First-principles data

At the r2SCAN+rVV10 level, a surface Hf atom (bonded to 6 O, and to F of the adsorbate; 3.1 Å below the adsorbate-free surface's top heavy atom) beside intact adsorbed MoF6 on amorphous HfO2 with 6.7 OH groups/nm² (adsorbed at a surface density of 0.84 × 10¹⁴ per cm²) (remark: one small patch, and a learned potential made the glass; partly dissociated, with a bond stretched by over 18%; a bond of the surface opens) shows a smallest bond length d(Hf–O) of 2.04 Å, a longest Hf–O bond length of 2.30 Å and a length of the Hf-F bond to the adsorbed species of 2.09 Å. According to B3LYP-D4/C-PCM, the first transition state for cleavage of the Si–O bond in the SiO2 cluster model Si(OH)3-OSiH3 by OH⁻ in aqueous solution (no further explicit waters, etchant at 1 mol/L, associative path; at this point: Si-O forms) has a d(Si–O) for the bond to the leaving group of 1.658 Å, an abs(ν_imag) of 181 cm^-1, a length of the forming Si–O bond of 2.414 Å and a bond angle between the attacking and departing groups of 174 deg. At the r2SCAN+rVV10//rev-vdW-DF2 level, adsorbed CH3OH on Ni(111) (remark: the same calculation in rev-vdW-DF2 missed its lab check) shows an energy of adsorption (negative = exothermic) of -0.75 eV and a formation energy referenced to gas-phase CH4, H2O and H2 of 0.53 eV. At the DFT (r2SCAN) level, purple plague in Fm-3m, cubic (fluorite structure, (001)[100] shear, other stress components relaxed) (remark: the structure may change to another form before the highest stress) shows a d(Al–Al) (most elongated Al–Al bond, shear strain γ = 14.9%) of 3.523 Å, a d(Al–Al) (most elongated Al–Al bond, shear strain γ = 15.8%) of 3.560 Å, a d(Al–Al) (most elongated Al–Al bond, shear strain γ = 17.5%) of 3.629 Å, a d(Al–Al) (most elongated Al–Al bond, shear strain γ = 21%) of 3.763 Å, a d(Al–Al) (most elongated Al–Al bond, shear strain γ = 23.2%) of 3.828 Å and a d(Al–Al) (most elongated Al–Al bond, shear strain γ = 24.5%) of 3.857 Å. According to binary-encounter-Bethe (BEB) theory on Hartree-Fock orbitals with an ωB97M-V threshold, gaseous Ga(OEt)2 (name: diethoxogallium) (remark: not checked against measurements) has a maximum of the total ionization cross section σ_ion(E) for electron collisions of 16.3 Å² and an electron energy at which the ionization cross section peaks of 83 eV. According to DFT (r2SCAN), an adsorbed Al atom on Al/Rh-terminated RhAl(211) (CsCl structure) (without surface reconstruction) (remark: not checked against measurements; this ideal face wouldn't be stable in equilibrium) has a Vineyard frequency prefactor, [01-1] crossing hop of 18 THz and a magnitude of the imaginary mode frequency at the saddle point for the hop across [01-1] of 3.6 THz. At the HSE06-D3(BJ)//r2SCAN+rVV10 level, the reaction O-H* + HfCpCl3 → O-HfCl3* + CpH (HfCpCl3 = trichloro(cyclopentadienyl)hafnium) at a full inhibitor layer of (dimethylamino)trimethylsilane (bound by SiMe3(NMe2) + H* → SiC3H9* + C2H7N; 2.8 per nm²) on amorphous SiO2 with 4.1 OH/nm² (in-plane cell area 1.45 nm²) (remark: not checked against measurements; one patch of a glass that a learned potential made; the slab has a lower form) shows a ΔE_r for forming the adsorbed products from the non-interacting reactants of 1.63 eV and an overall reaction energy, separated reactants to separated products of 0.46 eV. At the scalar-relativistic ωB97M-V level, a pair of neutral C and Mo atoms in vacuum (lowest potential curve found, separated-atom asymptote set to zero) (remark: not checked against measurements) shows an interaction energy at a separation of 0.4 Å of 1001.6 eV, an interaction energy at a separation of 0.45 Å of 724.0 eV, an interaction energy at a separation of 0.5 Å of 536.7 eV, an interaction energy at a separation of 0.6 Å of 308.9 eV, an interaction energy at a separation of 0.7 Å of 179.8 eV and an interaction energy at a separation of 0.8 Å of 104.0 eV. According to DFT (r2SCAN), a Ga atom (bonded to 5 O; 3.73 Å from the defect) at an O vacancy holding one H (charge +1; as H on metal; the missing O was bonded to 1 In and 3 Zn; nearest metals Zn at 1.9 Å, Zn at 1.9 Å, Zn at 2.3 Å, In at 2.4 Å and Ga at 3.6 Å) in a-InGaZnO4 model prepared by cooling at 270 K/ps (remark: such values missed their lab check; a learned potential made the glass; the sign means little, as η is near 1) has a NQCC C_Q for Ga-71 of -17.5 MHz and an EFG asymmetry parameter η of 0.95. At the r2SCAN+rVV10//rev-vdW-DF2 level, the dissociation of adsorbed Al(C2H5)Cl2 into adsorbed Al(C2H5)Cl and Cl on the Al/Ni-terminated NiAl(110) surface (remark: this method puts whole depositions too far uphill) shows a ΔE_rxn (species adsorbed separately) of 0.18 eV. According to r2SCAN+rVV10, polar orthorhombic (Pca21) Hf0.5Zr0.5O2 with Lu on 6.25% of the cation sites and compensating vacancies on 1.56% of the O sites ((001) film at 0% biaxial strain, one quasi-random Hf15Zr15Lu2O63 cell, single domain, axis 1 the long one and 3 along the polarization as counted from fluorite) (remark: not checked against measurements) has a C44 of 87 GPa, a C55 of 84 GPa and a C66 of 120 GPa. At the harmonic transition-state theory on rev-vdW-DF2 level, the reaction of adsorbed cyclo[C(CH2)CHCHCHCH] with adsorbed O to adsorbed cyclo[C(CH2)CCHCHCH] and OH on Pt(111) (remark: this method missed its lab check on barriers) shows a log10(k_f/s⁻¹) at 200 °C, per site at unit coverages of -1.7, a log10(k_f/s⁻¹) at 300 °C, per site at unit coverages of 0.9, a log10(k_f/s⁻¹) at 400 °C, per site at unit coverages of 2.7 and a base-10 logarithm of the per-site reverse rate constant in s⁻¹ at 300 °C and unit coverages of 8.2. According to HISS, near-interfacial H_i defect in an a-Al2O3/a-SiO2 stack (4.9 Å from interface 2 in a-Al2O3, bonded to 1 O for q = +1 and to 2 Al for q = -1, E_F at the VBM of a-Al2O3, relative to H2 molecules) (remark: one site in one model; the H stays a proton, with its electrons on the stack's own atoms; not checked against measurements) has a formation energy for a defect charge of 0 of 2.32 eV. According to harmonic transition-state theory on rev-vdW-DF2, the reaction SiH3N(C(CH3)(NCH3))(CH3)* → SiH2N(C(CH3)(NCH3))(CH3)* + H* on Ni/Si-terminated NiSi(111) (remark: this method missed its lab check on barriers; the barrier may be too low, as DFT didn't follow the whole path; it probably has a faster way to split) has a log10 k_fwd (s⁻¹) at 200 °C of 12.6, a log10 k_fwd (s⁻¹) at 300 °C of 12.7, a log10 k_fwd (s⁻¹) at 400 °C of 12.8, a base-10 logarithm of the per-site reverse rate constant in s⁻¹ at 300 °C and unit coverages of 5.8 and a log10 of the reactive sticking coefficient at 300 °C of 0.0. According to HSE06 on r2SCAN+rVV10 geometries, wz-AlN:Mg,Si with 16.7% Mg and 16.7% Si as percentages of all cation sites (zero external stress, single Al32Mg8Si8N48 SQS cell, concerted ferroelectric switching via layered hexagonal geometry) has a calculated energy gap (at the transition state) of 4.14 eV. At the LAK on r2SCAN geometries level, a Ga atom (bonded to 5 O; 2.47 Å from the defect) at interstitial H (charge -1; as a hydroxyl; nearest metals Zn at 2.4 Å, Ga at 2.5 Å, Zn at 3.0 Å, In at 3.2 Å and Ga at 3.3 Å) in amorphous phase of In-Ga-Zn-O with 4:2:3 cation stoichiometry (remark: such values missed their lab check; a learned potential made the glass; it may ionize in a larger cell; metals trap two of the electrons, and in HSE06 such forms are almost never as stable as charge +1; includes a lasting rearrangement of the glass) shows a NQCC C_Q for Ga-71 of 8.2 MHz. According to CCSD(T)//ωB97X-D3(BJ), dissociative electron ionisation of an isolated Zr(NH2)2 molecule into Zr(NH2)⁺, neutral NH2 and 2 outgoing electrons (remark: not checked against measurements; a ground state's spin is unsure) has a thermochemical onset at 0 K of 10.43 eV. At the r2SCAN+rVV10 on rev-vdW-DF2 geometries level, an ordered monolayer of the phosphonic acid C11H25O3P (R-PO(OH)2 → RPO3H* + H*, R = undecyl, H* on a surface anion) on clean (111) facet of Cu2O (molecules packed at 3.23 per nm², 1 to a cell) (remark: not checked against measurements; a non-stoichiometric surface may be more stable; includes a rearrangement of the surface) shows a monolayer formation energy per molecule from the uncoated substrate and the vapor (negative values favorable) of -3.12 eV. According to ωB97M-V//ωB97X-D3(BJ), the gas-phase dissociative ionization e⁻ + GeCl3(OMe) → GeCl2(OMe) + Cl⁺ + 2 e⁻ (remark: not checked against measurements) has a thermochemical onset at 0 K of 16.86 eV. At the PBEsol + Boltzmann transport with a constant mean free path level, C15 HfMo2 (cell and coordinates from the r²SCAN meta-GGA) (remark: the same calculation in r2SCAN missed its lab check) shows a Hall carrier density at 295 K from the absolute value of the average Hall coefficient of 42.9 ×10²² cm⁻³ and a Hall-effect mobility at 295 K per nm of carrier mean free path of 0.123 cm²/(V s). According to ωB97M-V//ωB97X-D3(BJ), the gas-phase ion-pair formation e⁻ + SeH(OMe) → Se(OMe)⁺ + H⁻ + e⁻ (remark: not checked against measurements) has a thermochemical onset at 0 K of 10.90 eV. At the ωB97M-V//ωB97X-D3(BJ) level, dissociative electron attachment to gas-phase IrCl(CO)3 yielding Ir(CO)3⁻ + Cl (remark: not checked against measurements) shows a thermochemical onset at 0 K of 1.61 eV. At the CCSD(T)//ωB97X-D3(BJ) level, the gas-phase addition MoOCl3 + H2 → MoH(OH)Cl3 (remark: not checked against measurements; its basis overbinds saddles with such heavy atoms, so the barrier is probably too low) shows an activation enthalpy ΔH‡ at 298 K for the doublet pathway from isolated reactants of 167.7 kJ mol⁻¹. According to r2SCAN on r2SCAN+rVV10 geometries, the 180° polarization domain wall on (11-20) in wurtzite-structure Al0.417Ga0.583N (armchair inversion domain boundary, single random configuration of 240 sites) (remark: not checked against measurements) has a DW energy of 344 mJ/m² and a mean areal energy barrier for flat-wall motion over one step of 333 mJ/m². At the CCSD(T)//PBE0-D3(BJ) level, the gas-phase reaction Al(acac)Cl2 → Al(acac)Cl + Cl (acac: acetylacetonate) (remark: not checked against measurements) shows a ΔH_rxn at 298 K of 508.9 kJ mol⁻¹. According to LAK + defect scattering theory, Ar_Rh in rhodium in Fm-3m, cubic has a specific residual resistivity (dilute limit) of 3.87 μΩ cm per at.%. According to transition-state theory on ωB97M-V//r2SCAN+rVV10, the reaction O-H* + MoOCl4 → O-MoOCl3* + HCl on amorphous WO3 with 4.1 OH/nm² (model of the native oxide on W) (supercell area 1.46 nm², p_gas = 10 Pa) (remark: r2SCAN+rVV10 missed its lab check on sticking probabilities; a lower path may exist; one patch of a glass that a learned potential made; the saddle may be that of another motion) has a log10 of net reaction events per site per second at 150 °C, disregarding competing reactions of 0.7, a log10 of net reaction events per site per second at 250 °C, disregarding competing reactions of 0.6, a log10 of net reaction events per site per second at 350 °C, disregarding competing reactions of 0.5 and a log10 of net reaction events per site per second at 450 °C, disregarding competing reactions of 0.5. According to PBEsol on HSE06 geometries, Ti_Si–H_i in beta-silicon nitride (charge -2, spin 1/2, about Cs symmetry, nucleus: Ti with 1 H at 1.78 Å and 4 N at 1.93 to 2.07 Å, part of the defect and with the most spin) (remark: not checked against measurements) has an e²qQ/h of ⁴⁷Ti of -46.7 MHz. According to r2SCAN+rVV10, a short-circuited RuAl(110)/HfO2(001)/RuAl(110) capacitor with a ferroelectric Pca2_1 film (8-cation-layer monodomain film, abrupt interfaces, CsCl-type RuAl electrodes strained to match, cubic fluorite as the polarization reference) (remark: this method missed its lab check; includes any change in the interface's bonding) has a change in electron Schottky barrier height on polarization reversal (P away from minus toward the electrode) of -0.45 eV, an n-type SBH difference between polarization states (away from minus toward the electrode, scaled to large film thickness) of -0.40 eV and an effective screening length of the electrodes of -0.032 Å. At the ωB97M-V without VV10//ωB97X-D3(BJ) level, gaseous Ge(OH) (name: hydroxogermanium) shows a total dipole moment of 1.31 D. At the optB88-vdW//r2SCAN+rVV10 level, tricarbonyl(2,3-dimethylbutadiene)ruthenium adsorbed on a full inhibitor layer of butylphosphonic acid (bound by BuPO3H2 → PC4H10O3* + ½ H2; 5.4 per nm²), less one molecule per cell, on clean Cu(111) (in-plane cell area 1.48 nm²) (remark: not checked against measurements; the reference layer relaxed to a lower form) shows an E_ads of the molecule (negative = bound) of -0.63 eV. According to rev-vdW-DF2, CH on Ir(111) with 7.8 preadsorbed O atoms per nm² (slab cell with a surface area of 1.03 nm²) has a sum of net atomic Bader charges over the adsorbate of -0.22 e, an adsorbate-induced work function change of -0.23 eV and an ω_max of the adsorbate (harmonic) of 3031 cm^-1.